We ran r²SCAN on F on O's site next to Si on Hf's site in HfSiO4 (space group I41/amd) (charge -1, C1 symmetry, atom: the defect's F, with 1 Si and 1 Hf as neighbours) and found that its ∠Si–F–Hf is 102 deg.